Calculated properties

r2SCAN+U+rVV10 predicts that Br6Mo2NRb3 (I4/mmm) has an E_f of -1.2 eV atom⁻¹.
r2SCAN+rVV10 gives RbOH·2H2O (P4mm) a volumetric mass density of 2.69 g/cc and a crystal binding energy relative to isolated atoms of 3.60 eV atom⁻¹.
r2SCAN meta-GGA predicts that BaFePdAs2 (I4/mmm) has a highest magnetic moment on any atom of 2.93 Bohr magnetons, a μ0M of 0.00 T, a magnitude of the spin polarization at the Fermi level of 0.0 % and an energy of the lowest non-ferromagnetic order relative to the ferromagnetic state of -261.3 meV per magnetic atom.
r2SCAN meta-GGA predicts that F4NaY (P3) has a net magnetization of 0.0 Bohr magnetons per atom.
r2SCAN+rVV10 gives AlRuO4 (P21/c) a degree of spin polarisation of a current flowing in the best direction of 0.0 %, a largest altermagnetic band splitting of 0.00 eV, a mean altermagnetic spin-splitting energy ⟨ΔE⟩ of 0.000 eV and an energy gain of the most stable altermagnetic configuration over the lowest non-altermagnetic one of -7.6 meV per magnetic atom.
r2SCAN meta-GGA gives Lu2GaGe2 (P4/mbm) an E_f of -0.7 eV atom⁻¹.
r2SCAN meta-GGA predicts that Al3CuHf3Ni2 (P-62m) has a bulk modulus of 151 GPa.
r2SCAN meta-GGA gives F6Li2Si (P312) a r2SCAN-calculated ε_inf of 1.92.
DFT (PBE) predicts that Cu4LaMn3O12 (R-3) has a volumetric mass density of 6.27 g/cc, a decomposition energy (negative if stable) of 51 meV/atom, a crystal binding energy relative to isolated atoms of 4.79 eV atom⁻¹ and an electronic DOS g(EF) of 0.42 per eV per atom.
r2SCAN+rVV10 predicts that PrBO3 (Pnma) has a modulus of rigidity of 58 GPa and a modulus of elasticity of 151 GPa.
PBEsol, fully quasi-harmonic gives KLi2NbO4 (Ama2) a direction-averaged CLTE (PBEsol, full QHA, T = 300 K) of 29.4 10⁻⁶/K.
an independent-particle absorption spectrum (r2SCAN, shifted to HSE06's gap) predicts that Rb4CO2(C2O4)2 (P2/m) (gap: HSE06, wavelength: 589, thickness: 500) has an Abbe's number of 56.0.